Task: estimate the r²SCAN molecular dynamics result for one impact of a neutral 25 eV H atom on clean Si(100) surface with the p(2×2) buckled-dimer reconstruction (incident along the normal, on a line that passes 1.79 Å from Si at the top and 0.84 Å from Si 1.4 Å below the top, slab at 0 K, at the moment of the greatest force on the projectile) (remark: the pseudopotentials make the closest collision's repulsion too low; one trajectory, not a mean).
Answer: rNN(projectile–Si) 0.72 angstrom, projectile depth below the topmost host atom (negative if above) 3.86 angstrom and kinetic energy (KE) of the impinging particle 1.53 eV